When Cs2MgI2Br2 in I4/mmm is calculated with HSE (remark: doubtful: it includes the strain energy of another functional's geometry), the energy of mixing from Cs2MgBr4 and Cs2MgI4 in the I4/mmm structure is -16.20 meV/atom.